Computed values

Crystal	Symmetry	Case	Method	Remark	Result
Pt3SeS5	-	Sb(Pt) (next to 6 S) in a sheet, 1 in every 9 substituted	hybrid DFT (HSE06)	doubtful	EA 4.32 eV
MoSn2	I4/mcm	V(Mo)×, 24-atom supercell, Mo-rich conditions	hybrid DFT (HSE06)	doubtful: it includes the strain energy of another functional's geometry	formation energy 1.30 eV